Computed values

MoOCl2 [C2/m, No. 12] by PBEsol -> magnetic moment per atom 0.00 Bohr magnetons per atom